Q: What does RPBE//rev-vdW-DF2 give for the elementary step AlF3* + * → AlF2* + F* on W(110)?
A: The activation barrier from the adsorbed reactant is 0.63 eV and the energy of the transition state relative to the gas-phase reactant is -0.68 eV.

Task: estimate the RPBE//rev-vdW-DF2 result for decomposition of adsorbed Ru(CH2CHCHCH2)(CO)2 to adsorbed Ru(CH2CHCHCH2)(CO) and adsorbed CO on the Ru(0001) surface.
Answer: activation barrier from the adsorbed reactant 0.17 eV

Q: What does rev-vdW-DF2 give for the decomposition of adsorbed Al(Me-amd)(C2H5) to adsorbed Al(Me-amd) and C2H5 fragments on the Al/Co termination of CoAl(110) (Me-amd: N,N'-dimethylacetamidinate) (remark: this method missed its lab check)?
A: The activation barrier from the adsorbed reactant is 0.26 eV.

Q: What does rev-vdW-DF2 give for the elementary step CH2CHCHC* + * → CHCHCHC* + H* on Ir(211) (remark: this method missed its lab check)?
A: The activation barrier from the adsorbed reactant is 0.46 eV.

Task: estimate the RPBE//rev-vdW-DF2 result for the elementary step Al(CH3)F2* + * → Al(CH3)F* + F* on Mo(111).
Answer: activation barrier from the adsorbed reactant 0.72 eV and energy of the transition state relative to the gas-phase reactant -1.42 eV

Q: What does r²SCAN+rVV10//rev-vdW-DF2 give for the elementary step CF3C(O)CC(O)CF(O)O* + * → CF3C(O)CC(O)CFO* + O* on Cu(111) (remark: the same calculation in rev-vdW-DF2 missed its lab check)?
A: The activation barrier from the adsorbed reactant is 0.56 eV.

Task: estimate the RPBE//rev-vdW-DF2 result for the elementary step chain-C6* → CCCCC* + C* on CoSi2(111) (Si termination) (chain-C6: a chain of bare carbon atoms) (remark: the surface itself rearranges).
Answer: activation barrier from the adsorbed reactant 1.28 eV

Task: estimate the r²SCAN+rVV10//rev-vdW-DF2 result for the splitting of surface-bound MoOBr into surface-bound MoO and one bromine adatom on the (001) face of beta-Mo2N terminated by molybdenum and nitrogen (remark: the same calculation in rev-vdW-DF2 missed its lab check; the saddle has no imaginary mode on a rigid slab).
Answer: activation barrier from the adsorbed reactant 0.83 eV

Q: What does optB88-vdW//rev-vdW-DF2 give for the bond-breaking step that turns adsorbed TiF4 into adsorbed TiF3 plus fluorine adatom on N/Ti-terminated TiN(100) (remark: the same calculation in rev-vdW-DF2 missed its lab check)?
A: The activation barrier from the adsorbed reactant is 1.98 eV and the energy of the transition state relative to the gas-phase reactant is -1.27 eV.

Q: What does rev-vdW-DF2 give for the SiF3N(CH3)2* fragmentation step giving N(CH3)2* + SiF3* on a NiSi(111) slab with an Ni/Si mixed termination (remark: this method missed its lab check)?
A: The activation barrier from the adsorbed reactant is 0.17 eV and the energy of the transition state relative to the gas-phase reactant is -0.50 eV.

Task: estimate the RPBE//rev-vdW-DF2 result for the dissociation of SiH3OCH(CH2N(CH3)2)(CH3)* into dmap* and SiH3* on the Ni-terminated δ-Ni2Si(100) surface (axes b < a < c) (dmap: 1-dimethylamino-2-propoxide) (remark: it probably has a faster way to split).
Answer: activation barrier from the adsorbed reactant 1.78 eV and energy of the transition state relative to the gas-phase reactant 0.30 eV

Q: What does optB88-vdW//rev-vdW-DF2 give for the elementary step CH2CHC(O)CHCHCHC* + * → CH2CHC(O)CHCCHC* + H* on Rh(111) (remark: the same calculation in rev-vdW-DF2 missed its lab check)?
A: The activation barrier from the adsorbed reactant is 0.71 eV.

Q: What does RPBE//rev-vdW-DF2 give for dissociation of adsorbed BBB into B2* and B* on Si-terminated NiSi2(111) (remark: the surface itself rearranges; the top lies below the separated reactants or products)?
A: The activation barrier from the adsorbed reactant is 0.85 eV.

Task: estimate the r²SCAN+rVV10//rev-vdW-DF2 result for the surface reaction Ta(CH3OH)(CH3O)2(NH)* → Ta(CH3O)2(NH)* + CH3OH* on the N termination of ε-phase TaN(10-11) (remark: the same calculation in rev-vdW-DF2 missed its lab check).
Answer: activation barrier from the adsorbed reactant 0.62 eV

Q: What does RPBE//rev-vdW-DF2 give for the reaction CH2C(C)CH* → CH2CC* + CH* on Al-terminated RuAl(100) precovered with 1.9 tmm per nm² (1.07 nm² cell, tmm: trimethylenemethane) (remark: the barrier may be far too high, as the path may not begin at the reactant's lowest pose)?
A: The activation barrier from the adsorbed reactant is 1.55 eV, the reverse activation barrier from the separately adsorbed products is 1.32 eV and the energy of the transition state less that on the clean surface, both relative to the gas is 0.46 eV.

Q: What does RPBE//rev-vdW-DF2 give for the OH(a) → H(a) + O(a) dissociation step on the Si-terminated (112) facet of tetragonal WSi2 (remark: the surface itself rearranges)?
A: The activation barrier from the adsorbed reactant is 1.67 eV.